Simulation summary

HfZr2TiS8 [P-3m1], As substituting for S (site 1 of 4), 1 in 24; r2SCAN+D3(BJ); computed gap between filled and empty levels 0.000 eV
MgCu2In [P63/mmc]; hybrid DFT (HSE06); density of states within about 0.4 eV of the Fermi level 0.251 states/eV per atom